CaCo2O4 (P2/m)
functional: r2SCAN+rVV10
G: 98 GPa
Young's modulus: 247 GPa

RbKSi6As6 (Pmc21)
functional: r2SCAN+rVV10
formation energy from the elements: -0.33 eV per atom

cubic Ba7O24Ru8 (Pm-3m, #221), (211) surface
functional: r2SCAN meta-GGA
specific surface energy: 1.16 J m-2

rhombohedral C2MoSc (R-3m, #166)
functional: DFT (PBEsol)
theoretical bandgap energy: 0.00 eV

rhombohedral GeS (R3m, #160)
functional: HSE06 hybrid DFT
valence band complexity factor N_v*K* from HSE06: 4.5
smallest eigenvalue of the HSE06 hole effective mass tensor: 0.39 m_0
HSE06 hole effective mass along the heaviest direction: 0.82 m_0
minimum vertical separation between the two highest valence bands near the VBM (HSE06): 2.89 eV
assured p-type complexity factor at the HSE06 level: 4.5
assured DOS mass m_d* for holes from HSE06: 1.28 m_0

monoclinic HfMg9O14V3 (Pm, #6)
functional: r2SCAN+U
total magnetic moment per atom: 0.00 μB per atom

Cu3ZnTe4 (I-42m), face: (1 1 0)
functional: r2SCAN+rVV10
(110) surface energy (lowest-energy termination): 0.46 J m-2
work function of the most stable (110) termination: 5.06 eV

monoclinic Ge4Ir4Nb2TaV (Pm, #6)
functional: r2SCAN meta-GGA
crystal density: 13.28 g/cm^3
energy relative to the most stable decomposition products: 154 meV per atom
crystal binding energy relative to isolated atoms: 6.32 eV per atom
D(E_F): 0.38 per eV per atom

chalcopyrite CuGaTe2
functional: perturbation theory (r2SCAN)
electronic contribution to the dielectric constant as entered in AMSET: 11.5

Li2HfTiRhIrGeSi (R3m), temperature: 300
functional: Boltzmann equation in r2SCAN
lattice thermal conductivity (κ_xx + κ_yy + κ_zz)/3 at room temperature (r2SCAN, BTE): 9.86 W/m·K
lowest principal lattice thermal conductivity at room temperature from the phonon Boltzmann equation with r2SCAN force constants: 7.43 W/m·K
anisotropy factor κ_lat(max)/κ_lat(min) at room temperature from the BTE with the r2SCAN meta-GGA: 1.49
r2SCAN Boltzmann-equation mean phonon linewidth relative to frequency at room temperature: 0.56 %
coherence fraction κ_C/(κ_P + κ_C) at room temperature from r2SCAN BTE calculations: 1.23 %

Ra6BaPt2Te2 (P-3m1), no spin
functional: r2SCAN+rVV10
theoretical bandgap energy: 0.00 eV

ZrMo6S8 (P-1)
functional: r2SCAN meta-GGA
formation energy from the elements: -0.97 eV per atom